MgSrN in Cmcm, no. 63 was studied in DFT (r2SCAN), where its transparency bandwidth above the lowest plasmon energy equals 0.42 eV, its width of the photon-energy interval showing hyperbolic behaviour equals 0.83 eV, its C* equals 19, its L* equals 42, its colour coordinate a* equals -17 and its CIE b* equals -9.
Ca2VO4 in I4/mmm was studied in DFT (r2SCAN), where its transparency bandwidth above the lowest plasmon energy equals 1.10 eV, its width of the photon-energy interval showing hyperbolic behaviour equals 0.95 eV, its C* equals 9, its L* equals 46, its colour coordinate a* equals -8 and its CIE b* equals -5.
Within DFT (r2SCAN), Ta3KS6 in P-62m, no. 189 is found to have a transparency bandwidth above the lowest plasmon energy of 1.35 eV, a width of the photon-energy interval showing hyperbolic behaviour of 0.74 eV, a C* of 9, a L* of 54.1, a colour coordinate a* of 2 and a CIE b* of -9.
Within DFT (r2SCAN), PtBaO3 in Pm-3m, no. 221 is found to have a transparency bandwidth above the lowest plasmon energy of 0.00 eV, a width of the photon-energy interval showing hyperbolic behaviour of 0.00 eV, a C* of 19, a L* of 63.7, a colour coordinate a* of 14 and a CIE b* of 13.
Within DFT (r2SCAN), TiSc3N4 in Pm-3m, no. 221 is found to have a transparency bandwidth above the lowest plasmon energy of 0.00 eV, a width of the photon-energy interval showing hyperbolic behaviour of 0.00 eV, a C* of 16, a L* of 51, a colour coordinate a* of -7 and a CIE b* of -15.
Within DFT (r2SCAN), Y3S4 in R3m is found to have a transparency bandwidth above the lowest plasmon energy of 0.01 eV, a width of the photon-energy interval showing hyperbolic behaviour of 0.79 eV, a C* of 9, a L* of 48, a colour coordinate a* of 3 and a CIE b* of -8.
Within DFT (r2SCAN), Hf3SrN4 in P6_3/mmc, no. 194 is found to have a transparency bandwidth above the lowest plasmon energy of 0.42 eV, a width of the photon-energy interval showing hyperbolic behaviour of 0.15 eV, a C* of 70, a L* of 83, a colour coordinate a* of 6 and a CIE b* of 70.
Within DFT (r2SCAN), ScBaO3 in Pm-3m, no. 221 is found to have a transparency bandwidth above the lowest plasmon energy of 0.09 eV, a width of the photon-energy interval showing hyperbolic behaviour of 0.00 eV, a C* of 27, a L* of 25, a colour coordinate a* of 26 and a CIE b* of 7.